Simulation summary

At the r²SCAN level, In2PtAg [P4/mmm] shows a calculated bandgap of 0.0 eV.
According to HSE06, gadolinium orthotantalate [P2/c] (+1.5% shear strain between [010] and [100]) has a lowest Γ-point phonon frequency excluding acoustic modes (imaginary reported as negative) of 104.7 cm⁻¹.
According to PBEsol, Gd3RbNa2S6 [C2/m] has a D_calc of 4.497 g/cc, a mean nearest-neighbor separation of 2.801 Å, a lattice parameter along the a axis of 6.969 Å, a b lattice parameter of 12.07 Å, a lattice constant c of 7.363 Å and a conventional unit cell angle β of 108.4 °.
According to r²SCAN, NaAgPtF6 [P312] has an atomic volume of 15 Å3/atom.
At the PET-OMat-S (machine-learned potential) level, Ta4Cr3 [P6/mmm] shows an atomic volume of 16 Å3/atom.
According to PBEsol, Ti₂Os [P3̄m1] has a formation energy per atom of -0.5 eV per atom.
At the PBEsol+D3(BJ) level, BaBi₂O₆ [P3̄1m] shows a conduction-band effective mass of 0.41 m_0.
At the HSE06 level, SrHgSn [P63mc] (+1% uniaxial strain along [0001]) shows an atomic volume of 29 Å3/atom.
According to rVV10, I₈BrCl₃ [P1] (-2.25% biaxial strain in the (100) plane) has an atomic volume of 38 Å3/atom.
At the evGW0@r2SCAN level, In₄P₂AsSb [I4̄] shows a calculated bandgap of 0.7 eV.
At the r2SCAN+D3(BJ)-ATM level, Cs₂PdSe₂ [Immm] shows a lowest Γ-point phonon frequency excluding acoustic modes (imaginary reported as negative) of 42.93 cm⁻¹, a mean clamped-ion dielectric constant of 5.850 and an orientationally averaged refractive index in the long-wavelength limit of 2.419.
According to SevenNet-l3i5 (machine-learned potential), CuAu₂ [C2/m] (remark: without LO-TO splitting) has a highest phonon wavenumber at q = 0 (without LO–TO splitting) of 159 cm⁻¹.
At the LDA level, Rb₂Ga₂SeTe₃ [C2] shows a formation energy per atom of -0.7 eV per atom.
At the TM level, CdGaAlSTeSe₂ [P1] shows a calculated bandgap of 2.0 eV.
At the PET-OMat-S (machine-learned potential) level, Cu2Ge3O8 [C2/m] (remark: not the ground state) shows a Debye temperature from elastic wave velocities of 506.2 K.
According to PBEsol, PdAuSn [I4mm] has a lowest Γ-point phonon frequency excluding acoustic modes (imaginary reported as negative) of 94.67 cm⁻¹, an ab-plane electron-phonon resistivity at 300 K of 13.53 μΩ-cm, a c-axis electron-phonon resistivity at 300 K of 14.49 μΩ-cm, a λ of 0.563 and a 300 K electron mean free path of 8.037 nm.